Calculated properties

Calculations on tetragonal LaMgIn₆ [P4/mmm] with DFT (r2SCAN) yield a mean Bader basin volume (La) of 24.1 Å³, a mean Bader basin volume (Mg) of 8.4 Å³ and a mean Bader basin volume (In) of 29.1 Å³.

Calculations on monoclinic Na₂BaCeBr₈ [P2/m] with r2SCAN+rVV10 yield a mean Bader basin volume (Na) of 10.1 Å³, a mean Bader basin volume (Ba) of 28.6 Å³, a mean Bader basin volume (Ce) of 18.8 Å³ and a mean Bader basin volume (Br) of 43.1 Å³.

Calculations on monoclinic YAu₂Sn₂ [P2₁/m] with DFT (r2SCAN) yield a mean Bader basin volume (Y) of 16.5 Å³, a mean Bader basin volume (Au) of 26.5 Å³ and a mean Bader basin volume (Sn) of 25.9 Å³.

Calculations on FeNiCu [P4/nmm] with DFT (r2SCAN) yield a mean Bader basin volume (Fe) of 11.2 Å³, a mean Bader basin volume (Ni) of 11.4 Å³ and a mean Bader basin volume (Cu) of 11.1 Å³.

With DFT (r2SCAN), we obtain for hexagonal SrPd₃Al₂ [P6/mmm] a mean Bader basin volume (Sr) of 18.5 Å³, a mean Bader basin volume (Pd) of 24.8 Å³ and a mean Bader basin volume (Al) of 8.8 Å³.

With DFT (r2SCAN), we obtain for hexagonal Zr₅GaSi₃ [P6₃/mcm] a mean Bader basin volume (Zr) of 15.3 Å³, a mean Bader basin volume (Ga) of 18.6 Å³ and a mean Bader basin volume (Si) of 23.8 Å³.

Calculations on orthorhombic ScRuGe [Pnma] with DFT (r2SCAN) yield a mean Bader basin volume (Sc) of 11.1 Å³, a mean Bader basin volume (Ru) of 21.0 Å³ and a mean Bader basin volume (Ge) of 18.2 Å³.

Calculations on tetragonal ScPd₁₄Te [P4/mmm] with DFT (r2SCAN) yield a mean Bader basin volume (Sc) of 9.8 Å³, a mean Bader basin volume (Pd) of 15.7 Å³ and a mean Bader basin volume (Te) of 17.8 Å³.

Calculations on hexagonal Y₃Pd₂Ag₃ [P-62m] with DFT (r2SCAN) yield a mean Bader basin volume (Y) of 15.7 Å³, a mean Bader basin volume (Pd) of 25.1 Å³ and a mean Bader basin volume (Ag) of 25.6 Å³.

With r2SCAN+rVV10, we obtain for orthorhombic BiSbTe [Pnma] a mean Bader basin volume (Bi) of 29.4 Å³, a mean Bader basin volume (Sb) of 32.6 Å³ and a mean Bader basin volume (Te) of 37.3 Å³.

Calculations on tetragonal NbMn₂Pt₃ [P4/mmm] with DFT (r2SCAN) yield a mean Bader basin volume (Nb) of 13.0 Å³, a mean Bader basin volume (Mn) of 10.5 Å³ and a mean Bader basin volume (Pt) of 19.1 Å³.

With r2SCAN+rVV10, we obtain for monoclinic Ba₆AgO₂ [C2/c] a mean Bader basin volume (Ba) of 50.3 Å³, a mean Bader basin volume (Ag) of 60.2 Å³ and a mean Bader basin volume (O) of 20.1 Å³.

Calculations on tetragonal MgInGa₂ [P4/mmm] with DFT (r2SCAN) yield a mean Bader basin volume (Mg) of 6.9 Å³, a mean Bader basin volume (In) of 25.6 Å³ and a mean Bader basin volume (Ga) of 23.9 Å³.

Calculations on rhombohedral Sn₇Te₁₀ [R-3m] with r2SCAN+rVV10 yield a mean Bader basin volume (Sn) of 23.6 Å³ and a mean Bader basin volume (Te) of 37.4 Å³.

Calculations on monoclinic YAc₂MoO₆ [P2₁/c] with r2SCAN+U yield a mean Bader basin volume (Y) of 11.8 Å³, a mean Bader basin volume (Ac) of 21.4 Å³, a mean Bader basin volume (Mo) of 12.3 Å³ and a mean Bader basin volume (O) of 13.9 Å³.

Calculations on triclinic MgVO(PO₄) [P-1] with r2SCAN+U yield a mean Bader basin volume (Mg) of 5.0 Å³, a mean Bader basin volume (V) of 8.2 Å³, a mean Bader basin volume (P) of 2.8 Å³ and a mean Bader basin volume (O) of 14.6 Å³.

Calculations on Lu4Ir7Ge6 [Im-3m] with DFT (r2SCAN) yield a mean Bader basin volume (Lu) of 12.9 Å³, a mean Bader basin volume (Ir) of 19.8 Å³ and a mean Bader basin volume (Ge) of 15.5 Å³.

With DFT (r2SCAN), we obtain for Co3S4 [C2/m] a mean Bader basin volume (Co) of 9.3 Å³ and a mean Bader basin volume (S) of 18.5 Å³.

With DFT (r2SCAN), we obtain for hexagonal LiY₃SiS₇ [P6₃] a mean Bader basin volume (Li) of 3.3 Å³, a mean Bader basin volume (Y) of 14.5 Å³, a mean Bader basin volume (Si) of 5.3 Å³ and a mean Bader basin volume (S) of 26.8 Å³.

With DFT (r2SCAN), we obtain for monoclinic NbNi₆Cu₅ [P2/m] a mean Bader basin volume (Nb) of 12.2 Å³, a mean Bader basin volume (Ni) of 11.5 Å³ and a mean Bader basin volume (Cu) of 11.1 Å³.

Calculations on orthorhombic titanium monosilicide (TiSi) [Cmcm] with DFT (r2SCAN) yield a mean Bader basin volume (Ti) of 10.7 Å³ and a mean Bader basin volume (Si) of 18.8 Å³.

Calculations on K3Ca2PaS6 [C2/m] with r2SCAN+rVV10 yield a mean Bader basin volume (K) of 20.9 Å³, a mean Bader basin volume (Ca) of 13.5 Å³, a mean Bader basin volume (Pa) of 18.7 Å³ and a mean Bader basin volume (S) of 34.1 Å³.

With r2SCAN+rVV10, we obtain for triclinic C₁₁H₁₂FIN₄O₃ [P1] a mean Bader basin volume (C) of 7.7 Å³, a mean Bader basin volume (H) of 5.2 Å³, a mean Bader basin volume (O) of 16.0 Å³, a mean Bader basin volume (N) of 14.9 Å³, a mean Bader basin volume (I) of 39.9 Å³ and a mean Bader basin volume (F) of 14.1 Å³.

With DFT (r2SCAN), we obtain for IrSn4 [I41/acd] a mean Bader basin volume (Ir) of 23.1 Å³ and a mean Bader basin volume (Sn) of 23.2 Å³.

With r2SCAN+rVV10, we obtain for PtVSe5 [Cmcm] a mean Bader basin volume (Pt) of 17.7 Å³, a mean Bader basin volume (V) of 9.3 Å³ and a mean Bader basin volume (Se) of 24.5 Å³.

Calculations on LaRuGa2 [P21/m] with DFT (r2SCAN) yield a mean Bader basin volume (La) of 21.2 Å³, a mean Bader basin volume (Ru) of 20.7 Å³ and a mean Bader basin volume (Ga) of 18.0 Å³.

Calculations on monoclinic Sr₃Ge₃Si [C2/m] with DFT (r2SCAN) yield a mean Bader basin volume (Sr) of 21.1 Å³, a mean Bader basin volume (Ge) of 32.8 Å³ and a mean Bader basin volume (Si) of 24.4 Å³.

With DFT (r2SCAN), we obtain for tetragonal MoCrPt₁₄ [P4/mmm] a mean Bader basin volume (Mo) of 11.8 Å³, a mean Bader basin volume (Cr) of 9.2 Å³ and a mean Bader basin volume (Pt) of 15.8 Å³.

With r2SCAN+rVV10, we obtain for La2ONAt [C2/m] a mean Bader basin volume (La) of 21.6 Å³, a mean Bader basin volume (O) of 14.6 Å³, a mean Bader basin volume (N) of 18.4 Å³ and a mean Bader basin volume (At) of 47.5 Å³.

With DFT (r2SCAN), we obtain for tetragonal K₂NbO₃F [I4mm] a mean Bader basin volume (K) of 18.7 Å³, a mean Bader basin volume (Nb) of 9.1 Å³, a mean Bader basin volume (O) of 14.8 Å³ and a mean Bader basin volume (F) of 16.1 Å³.

Calculations on La4Si7 [C2/m] with DFT (r2SCAN) yield a mean Bader basin volume (La) of 23.4 Å³ and a mean Bader basin volume (Si) of 23.3 Å³.

With DFT (r2SCAN), we obtain for monoclinic Ca₂ZnGa₂ [C2/m] a mean Bader basin volume (Ca) of 15.3 Å³, a mean Bader basin volume (Zn) of 22.5 Å³ and a mean Bader basin volume (Ga) of 30.7 Å³.